Computed values

K2NiF4-type Ba2ZrO4; r2SCAN meta-GGA (remark: without LO-TO splitting); ω_max(Γ) 535 cm-1
CaAg2 in Imma, (010) in-plane biaxial strain of -3%; r2SCAN meta-GGA (remark: without LO-TO splitting); ω_max(Γ) 185 cm-1
hcp Al in P63/mmc, under uniaxial strain of +0.8% in the [0001] direction; SevenNet-0 (machine-learned potential) (remark: without LO-TO splitting); ω_max(Γ) 224 cm-1
InGa5P6 in P31m; PET-OMAD-S (machine-learned potential) (remark: without LO-TO splitting); ω_max(Γ) 372 cm-1
Sn2SiS2Se4 in P3m1, P = 3 GPa; r2SCAN+D3(BJ) (remark: without LO-TO splitting); ω_max(Γ) 463 cm-1
TaAlF6 in Fm-3m; SevenNet-l3i5 (machine-learned potential) (remark: without LO-TO splitting); ω_max(Γ) 684 cm-1
TiAg5 in P4/mmm; MACE-MPA-0 (machine-learned potential) (remark: without LO-TO splitting); ω_max(Γ) 192 cm-1
RbAg3Te2 in P-3m1; DFT (PBEsol) (remark: without LO-TO splitting); ω_max(Γ) 230 cm-1
Hf3NiN in Cmcm; DFT (PBEsol) (remark: without LO-TO splitting); ω_max(Γ) 521 cm-1
InAlP2 in P-4m2, at 1.5 GPa; HSE06 hybrid DFT (remark: without LO-TO splitting); ω_max(Γ) 443 cm-1
YNb2B6 in P6/mmm; DFT (PBEsol) (remark: without LO-TO splitting); ω_max(Γ) 847 cm-1
Al6PAs5 in P-4m2; GFN1-xTB (tight binding) (remark: without LO-TO splitting); ω_max(Γ) 413 cm-1
ZrTe in P-6m2, +1.5% uniaxial strain along [11-20], other dimensions held; r2SCAN meta-GGA (remark: without LO-TO splitting); ω_max(Γ) 200 cm-1
Cd3Zn3S2Se4 in P3m1, under uniaxial strain of -0.8% in the [1-100] direction; HSE06 hybrid DFT (remark: without LO-TO splitting); ω_max(Γ) 320 cm-1
RuAl2 in Cmcm; r2SCAN meta-GGA (remark: without LO-TO splitting); ω_max(Γ) 468 cm-1
VCrO2 in R-3m, with the lattice vectors of VMoO2; SevenNet-l3i5 (machine-learned potential) (remark: without LO-TO splitting); ω_max(Γ) 842 cm-1